Computed values

When a Si dangling bond (backed by three Si, a centre of the Pb family) with B in place of the Si near the interface of Si₄O₅N₂/Si(001) interface (0.9 Å into the Si from interface 1) is calculated with HISS (remark: one site in one model; not checked against measurements), the passivation reaction energy (negative if exothermic) exchanging atoms with α-rhombohedral B and Si (Fermi level at mid-gap of Si) is 0.57 eV.